Au2In3Ag (P-4m2, tetragonal) by PBEsol (remark: without LO-TO splitting) => highest zone-center phonon 156 cm-1
NOClF4 (I4cm, tetragonal), at 4.5 GPa by PBEsol+D3(BJ) (remark: without LO-TO splitting) => highest zone-center phonon 2113 cm-1